At the r2SCAN+U level, Ni1 O8 Zn7 (space group Cm) shows a volumetric mass density of 5.68 g/cm^3.
At the r2SCAN+U+rVV10 level, Cr1 F8 V1 (space group Cmcm) shows a volumetric mass density of 3.30 g/cm^3 and an energy above the convex hull of competing phases of 30 meV per atom.